r2SCAN predicts that LiInSn2 (P4/mmm) has a shear modulus of 10 GPa and a Young's modulus of elasticity of 29 GPa. HSE06 gives TaTiHf₂Pb₂BaKS₁₂ (P1, no. 1) a computed band-gap energy of 1.28 eV. PBEsol, from the optical spectrum gives Y₃CaTe₄ (Pm3̄m, no. 221) (wavelength: 555, thickness: 200) a ħω_p (Drude) of 5.02 eV. r2SCAN+rVV10 gives Ba3SiTe5 (Pnma) a formation energy from the elements of -1.46 eV atom⁻¹.